Compound & Symmetry & Case & Method & Remark & top zone-centre optical mode [cm^-1] \\
\hline
monoclinic Cd$_5$NiO$_6$ & C2/m & - & PBEsol & without LO-TO splitting & 455 \\
tetragonal IrRh$_2$Pt & I-4m2 & - & PBEsol & without LO-TO splitting & 225 \\
Ag4Si & Cmmm & - & PET-MAD-S 1.6 (machine-learned potential) & without LO-TO splitting & 286 \\
YPd & Cmcm & - & HSE06 & without LO-TO splitting & 167 \\
monoclinic yttrium pentaphosphide & P2$_1$/m & uniaxially strained by +1.6% along [010], zero transverse strain & r²SCAN & without LO-TO splitting & 499 \\
monoclinic Ca$_2$MgN$_2$ & C2/m & +1% equibiaxial strain in (001) & PBEsol & without LO-TO splitting & 557 \\
monoclinic Zr$_3$Mo$_3$C$_4$ & C2 & - & PET-OMAD-S (machine-learned potential) & without LO-TO splitting & 713 \\
trigonal BaAl$_2$Ge$_2$O$_8$ & P-3 & - & PBEsol & without LO-TO splitting & 1052 \\